First-principles data

PBEsol on HSE06 geometries predicts that an Al–Cd defect pair (Al_Ga–Cd_Ga) in wurtzite GaN (P63mc) (charge 0, spin 1/2, about Cs symmetry, nucleus: Ga with 4 N at 1.92 to 1.96 Å, 5.16 Å from the atom with the most spin, mean of 2 alike) (remark: the isotropic part lacks core polarization) has an isotropic ⁶⁹Ga hyperfine coupling a of -11.2 MHz and an axial ⁶⁹Ga hyperfine coupling b (A∥ = a + 2b) of 2.67 MHz.